## freestanding HfO2 membrane with (100) faces and 6 cation layers, derived from the polar oIII polymorph (Pca2_1), polar axis along c, 2 NH3 adsorbed on each surface per 25 Å² cell
one-shot HSE06 on r²SCAN+rVV10 orbitals and geometries results
remark: not checked against measurements; it may have no barrier to the lower form; only metastable
surface energy (mean of both faces, relative to the crystal and free NH3 at 0 K): 0.68 J/m2
energy relative to the bulk monoclinic (P21/c) phase and free NH3 at 0 K: 250.3 meV per cation
energy change from the bare film (per NH3 taken up, negative if favorable): -0.672 eV

## free-standing (-101) slab of monoclinic (P21/c) Hf0.5Zr0.5O2 with 8 cation layers, ordering: alternating Hf/Zr planes, biaxial strain: +1.5%, adsorbates: none
LDA on r²SCAN+rVV10 geometries results
remark: not checked against measurements
surface energy (mean of both faces, relative to the equally strained crystal): 1.49 J/m2
energy relative to the bulk monoclinic (P21/c) phase without strain: 458.6 meV per cation
energy of the equally strained crystal that it was cut from relative to the bulk monoclinic (P21/c) phase without strain: 40.0 meV per cation
magnitude of the difference between its faces' vacuum levels: 0.00 eV

## free-standing (011) slab of monoclinic (P21/c) ZrO2 with 8 cation layers, double-sided HCl adsorption, 1 per side per 38 Å² cell
one-shot HSE06 on r²SCAN+rVV10 orbitals and geometries results
remark: not checked against measurements
surface energy (mean of both faces, relative to the crystal and free HCl at 0 K): 0.40 J/m2
energy relative to the bulk monoclinic (P21/c) phase and free HCl at 0 K: 117.4 meV per cation
energy change from the bare film (per HCl taken up, negative if favorable): -2.579 eV